rhombohedral Y$_{6}$UO$_{12}$ (R$\bar{3}$, rhombohedral), hole-type charge carriers; r²SCAN + SOC (remark: The holes are so heavy that they may hop rather than move in bands, which the calculation assumes); Seebeck coefficient at 300 K (doping 1e+18 per cm³): 764 μV/K; Seebeck coefficient at 300 K (doping 1e+19 per cm³): 566 μV/K; Seebeck coefficient at 300 K (doping 1e+20 per cm³): 368 μV/K; Seebeck coefficient at 300 K (doping 1e+21 per cm³): 175 μV/K
monoclinic lithium cobalt(II) phosphate (C2/c, monoclinic), at 600 K; r²SCAN+U; lattice thermal conductivity (a): 3.8 W/(m K); lattice thermal conductivity (b): 3.7 W/(m K); lattice thermal conductivity (c): 3.9 W/(m K)
cubic Pt$_{3}$Bi$_{2}$Se$_{2}$ (I2$_{1}$3, cubic); HSE06 + SOC; undoped carriers of each sign (300 K): 1.1e+21 per cm³; undoped carriers of each sign (600 K): 1.2e+21 per cm³; undoped carriers of each sign (900 K): 1.3e+21 per cm³
orthorhombic Ca$_{2}$MgBi$_{2}$ (Cmc2$_{1}$, orthorhombic); r²SCAN+rVV10 and r²SCAN; electron Frohlich coupling: 0.637; electron polaron binding: 13 meV; electron polaron mass: 0.33 m_e; hole Frohlich coupling: 0.493; hole polaron binding: 10 meV; hole polaron mass: 0.22 m_e
tetragonal CsAgCl$_{3}$ (I4/mmm, tetragonal); r²SCAN + SOC (remark: The undoped crystal's own electrons and holes change the coefficient by 10 μV/K or more up to 10²¹ per cm³ at 300 K, up to 10²¹ at 600 K and up to 10²¹ at 900 K, and the second set's often at heavier doping and lower temperature too. Those values, of which some even have their sign reversed, hang on the overlap, and on giving electrons and holes the same relaxation time. r2SCAN can close a real gap. HSE06 gives these bands no gap); undoped conductivity over relaxation time (a, 300 K): 110 ×10¹⁸ per Ω m s; undoped conductivity over relaxation time (a, 600 K): 110 ×10¹⁸ per Ω m s; undoped conductivity over relaxation time (a, 900 K): 110 ×10¹⁸ per Ω m s; undoped conductivity over relaxation time (c, 300 K): 59 ×10¹⁸ per Ω m s; undoped conductivity over relaxation time (c, 600 K): 61 ×10¹⁸ per Ω m s; undoped conductivity over relaxation time (c, 900 K): 63 ×10¹⁸ per Ω m s
orthorhombic MnFeP; r2SCAN (remark: may be too low, without LO-TO splitting); highest phonon frequency: 443 cm-1
orthorhombic AgPS (Pnma, orthorhombic); r2SCAN; energy above hull: 35 meV/atom; cohesive energy: 3.23 eV/atom; density: 4.55 g/cm³
BaAu2SiTe4 (I222), at 300 K; r²SCAN+rVV10; median speed (heat carriers along the best direction): 0.91 km/s; median lifetime (heat carriers along the best direction): 5.4 ps